Computed values

When a Si dangling bond (backed by three Si, a centre of the Pb family) with added H near the interface of SiO2/Si(001) interface (model 2) (in the silicon, 1.1 Å away from interface 1) is calculated with hybrid DFT (HSE06) (remark: one site in one model; a lower structure may be missing; this method missed its lab check), the binding energy referenced to interstitial hydrogen 7.0 Å inside the silicon (positive when bound, Fermi level at the silicon valence band edge) is 1.92 eV, the E_b (relative to H_i at 7.0 Å depth in Si, E_F = E_V + E_g/2 of Si, positive if bound) is 2.48 eV and the binding energy E_b vs. H_i located 7.0 Å into the Si (E_F at the Si CBM, positive = bound) is 2.18 eV.